First-principles data

Within rev-vdW-DF2, BaAl₂Se₂Te₂ (Cccm, No. 66) (-1% uniaxial strain along [100]) is found to have a calculated band gap of 2.05 eV.
β-ZrSi (Cmcm) (+3% biaxial strain in the (010) plane) was studied in GGA-PBEsol (remark: without LO-TO splitting), where its highest zone-center phonon equals 359 cm-1.